According to GW (G₀W₀@PBE), Cu2O (Pn-3m) (+3% uniaxial strain along [111], other dimensions held) has a calculated energy gap of 1.32 eV. As measured, unstrained Cu2O (cuprite, Pn-3m) has a band gap of 2.17 eV.
At the PBEsol+U level, a 2D sheet of CrSBr (+1.2% in-plane uniaxial strain perpendicular to the shortest lattice vector) shows a max. atomic spin moment m_s of 3.047 μ_B.
According to r²SCAN, Sc3MnO6 (Cmc21) has a magnetic moment of 0.00 μB per atom.
According to GGA-PBEsol, BaY2FeO5 (Immm) has a formation energy per atom of -2.82 eV per atom.
At the LDA level, TiNiGe2Si2 (C2) (at 10 GPa) shows a density of states N(E) averaged over approximately E_F ± 0.2 eV of 0.528 states/eV per atom.
At the vdW-DF-cx level, KLuIrO4 (I4mm) (remark: without LO-TO splitting) shows a highest-frequency Γ mode without LO–TO splitting of 716 cm⁻¹.
At the r²SCAN level, Cu2CdGeO4 (I4mm) shows a calculated density of 6.389 g/cm3, a nearest-neighbor distance averaged over all atoms of 2.008 angstrom, a unit-cell parameter a of 5.463 angstrom, a c-axis lattice parameter of 6.550 angstrom and a Ge-site bond length averaged over the 4 nearest neighbours of 2.008 angstrom.
According to GGA-PBE, Ti (P6/mmm) (+1.6% biaxial strain in the (11-20) plane) (remark: without LO-TO splitting) has a highest-frequency Γ mode without LO–TO splitting of 207 cm⁻¹.
According to MACE-MPA-0 (machine-learned potential), BaAl2HfO6 (Imm2) has a mean atomic volume of 11.3 Å³ per atom.
According to PET-OMAD-S (machine-learned potential), SiGe (C2/c) has a mean atomic volume of 19.3 Å³ per atom.
According to MACE-MPA-0 (machine-learned potential), SnGe2SiO8 (C2) (remark: without LO-TO splitting) has a highest-frequency Γ mode without LO–TO splitting of 988 cm⁻¹.
At the HSE level, YAlSi2O7 (C2) (in the unit cell of YScSi2O7) shows a calculated lowest direct bandgap of 5.865 eV.
According to HSE06@PBE, GaAlWO6 (P-421m) has a calculated energy gap of 3.23 eV.
According to LDA, Ta2C (P-31m) has a density of states N(E) averaged over approximately E_F ± 0.2 eV of 0.375 states/eV per atom.
According to r²SCAN, a sheet of SnS (remark: doubtful: it relaxed to a cell whose proportions differ from the given one's by over 8%) has a conduction-band effective mass of 0.26 m_0.
According to GGA-PBE, filled skutterudite LaOs4Sb12 (under 2 GPa) has a mean atomic volume of 24.2 Å³ per atom.
At the GGA-PBEsol level, Fe2Co3Pt (Cmmm) (-1.6% biaxial strain in the (100) plane) shows a density of states N(E) averaged over approximately E_F ± 0.2 eV of 0.853 states/eV per atom, a spin polarization near the Fermi level of -58.38 %, a max. atomic spin moment m_s of 2.688 μ_B, a total energy per atom referenced to zero strain of 9.236 meV/atom and a mean in-plane stress σ_∥ (positive = tensile) of -8.080 GPa.
According to GGA-PBEsol, Al2B2N3Sb (Amm2) (under 2 GPa) has a unit-cell parameter a of 2.907 angstrom, a lattice constant b of 7.600 angstrom, a c-axis lattice parameter of 10.00 angstrom, a calculated density of 3.599 g/cm3, a nearest-neighbor distance averaged over all atoms of 1.653 angstrom and a minimum first-shell distance around B of 1.431 angstrom.
At the GFN1-xTB (tight binding) level, Pb5SSe4 (I4/mmm) shows a mean atomic volume of 25.4 Å³ per atom.
According to MACE-MPA-0 (machine-learned potential), Mn3Fe3GaGe (P4mm) ((001)-plane biaxial strain: +2.25%, cell clamped out of plane) has a total energy per atom referenced to zero strain of 8.230 meV/atom and a mean in-plane stress σ_∥ (positive = tensile) of 4.580 GPa.
According to GGA-PBEsol, rutile MgF2 (uniaxial strain ∥ [100]: -4.5%, transverse dimensions constant) has a nearest-neighbor distance averaged over all atoms of 1.942 angstrom, a minimum first-shell distance around Mg of 1.942 angstrom and a maximum first-shell bond length around magnesium of 1.980 angstrom.
According to GGA-PBEsol, LiCrTiO4 (Imma) ((010)-plane biaxial strain: +2.4%, cell clamped out of plane) has a nearest-neighbor distance averaged over all atoms of 1.982 angstrom, a minimum first-shell distance around Cr of 1.993 angstrom and a maximum first-shell bond length around chromium of 2.011 angstrom.
At the PBE+U level, Ca4GdB3O10 (Cm) shows a magnetic moment of 0.39 μB per atom.
At the SevenNet-l3i5 (machine-learned potential) level, TiTa3NbC5 (R3m) shows a mean atomic volume of 11.1 Å³ per atom.